Calculated properties

formula & symmetry & functional & remark & formation energy [eV/atom] \\
\hline
SrIr2O6 & P-31m & DFT (r2SCAN) & - & -1.39 \\
Ni5AlSe2 & I4/mmm & r²SCAN+rVV10 & - & -0.43 \\
SbGaO3 & No. 8 & RPA@r²SCAN & - & -1.70 \\
SbGaSe2Te & No. 8 & HSE06+D3(BJ) & doubtful: it includes the strain energy of another functional's geometry & -0.28 \\